Calculated properties

tetragonal Y3Au2Ga (space group P4/mmm) / HSE / density of states within about 0.2 eV of the Fermi level: 0.435 states/eV per atom
Au2AgAl (space group Immm) / GGA-PBEsol / Poisson's ratio (Hill average): 0.409 / longitudinal speed of sound in a polycrystal: 3.630 km/s / transverse speed of sound in a polycrystal: 1.426 km/s / elastic Debye temperature: 189.6 K
cubic BaSrScSbO6 (space group F-43m) / MACE-MPA-0 (machine-learned potential) / elastic Debye temperature: 549.3 K
Cs2NiF5 (space group P4/mmm), -2.4% uniaxial strain along [001] / HSE / net moment: 0.00 μB/atom
hexagonal BaSrAs2 (space group P-6m2) / r²SCAN / volume: 33.9 Å³/atom
cubic PdCu4Bi (space group F-43m) / r²SCAN / density of states within about 0.2 eV of the Fermi level: 0.380 states/eV per atom
rhombohedral ScY2AlN4 (space group R-3m) / GGA-PBEsol / volume: 12.0 Å³/atom
CuHg2InTe4 (space group I-42m) / r²SCAN / density: 6.890 g/cm³ / mean distance to the nearest neighbour: 2.682 Å / lattice constant a: 6.381 Å / lattice constant c: 12.90 Å / mean distance from the Cu site to its 4 nearest neighbours: 2.587 Å
rhombohedral Ba4N2HBr (space group R-3m), under biaxial strain of +0.75% in the (0001) plane / GGA-PBEsol (remark: without LO-TO splitting) / top optical phonon: 708 cm-1
tetragonal Ga4PAs2Sb (space group P-4m2) / PET-OMat-S (machine-learned potential) / elastic constant C44: 46.62 GPa / Poisson's ratio (Hill average): 0.238 / Vickers hardness (empirical estimate): 5.544 GPa / longitudinal speed of sound in a polycrystal: 4.658 km/s / transverse speed of sound in a polycrystal: 2.731 km/s / elastic Debye temperature: 310.3 K
rhombohedral TlAsS2 (space group R3m) / RPA@r2SCAN / energy of formation: -0.27 eV/atom
MnAu4 (space group I4/m), on the lattice of TiAu4 / r²SCAN / density of states within about 0.2 eV of the Fermi level: 0.287 states/eV per atom / spin polarisation near the Fermi level: -6.08 % / largest spin moment on one atom: 4.348 μB; vs measured: unstrained MnAu4 (I4/m): ordered moment 4.15 μB (for Mn, ordered alloy)